First-principles data

Calculations on C6S4I4 [P-1] with r²SCAN+rVV10 yield a mean Bader basin volume (C) of 10.8 Å³, a mean Bader basin volume (S) of 24.3 Å³ and a mean Bader basin volume (I) of 43.2 Å³.
Calculations on triclinic V6O7F5 [P1] with r²SCAN+U yield a calculated band gap of 0.43 eV.